Compound & Space group & System & Method & Remark & Result \\
\hline
Al$_{5}$P$_{2}$As$_{2}$Sb & Imm2 & (010) slab, 6.0 Å film & LAK & doubtful: the gap is so narrow that the bands may be crossed or inverted & theoretical band gap 0.13 eV \\
ordered MoS$_{0.5}$Te$_{1.5}$ & P3m1 & Sb-on-Te substitution (Sb$_\text{Te}$) (site 2 of 3), 1 in 12 & rev-vdW-DF2 & - & theoretical gap between filled and empty levels 0.000 eV \\
FeCo$_{4}$ & Immm & (001) slab, 18.9 Å film & GGA-PBE & - & surface energy 2.43 J/m² \\
delafossite AgInO$_{2}$ & R-3m & (11-20) slab, 8.2 Å film & PET-OMat-S (machine-learned potential) & - & surface energy 0.82 J/m² \\
Bi$_{2}$Sb$_{2}$Se$_{3}$Te$_{3}$ & Cm & - & r2SCAN+D3(BJ) & - & theoretical band gap 0.28 eV \\
HfZr$_{2}$SSe$_{5}$ & Cm & - & HSE06@PBE & - & theoretical band gap 1.02 eV \\
NbIrSi & Pnma & (001) slab, 3.6 Å film & r²SCAN & - & work function 4.23 eV \\
TiNiSi-type MnCoSi & - & (100) slab, 11.4 Å film & CHGNet 0.3.0 (machine-learned potential) & - & surface energy 1.28 J/m² \\
WN & - & film, in (11-20) orientation,, about 7 Å thick, with Cr for the outermost W & vdW-DF-cx & - & work function 4.04 eV \\
Al$_{2}$BAs$_{3}$ & P3m1 & (11-20) slab, 7.7 Å film & GGA-PBEsol & doubtful: it includes the strain energy of another functional's geometry & surface energy 0.64 J/m² \\
Sn3Ge3Se2STe3 & Cm & - & GGA-PBEsol & - & formation energy -0.26 eV per atom \\
MnP$_{2}$GeSe$_{6}$ & - & neutral Ge on the P site (Ge$_\text{P}$) in a sheet, 30-atom cell & PBE+U & - & net spin moment of the cell 14 μB; largest spin moment on one atom 4.425 μB \\
NaI & Fm-3m & (110) slab, 4.5 Å film & PET-OMat-S+D3(BJ) (machine-learned potential) & - & surface energy 0.29 J/m² \\
ordered MoSe$_{0.5}$Te$_{1.5}$ & P2$_{1}$/m & - & rev-vdW-DF2 & - & theoretical band gap 0.65 eV \\
K4ZnCSe & R3m & (11-20) surface, 13.8 Å film & GGA-PBE & - & mean distance to the nearest neighbour 2.619 Å; distance between the film's outermost nuclei 11.44 Å; shortest distance between two atoms 1.849 Å \\
Nb2Cr2CN & P21/m & neutral H interstitial, 24-atom cell & r2SCAN+rVV10 & - & density of states within about 0.4 eV of the Fermi level 0.403 states/eV per atom \\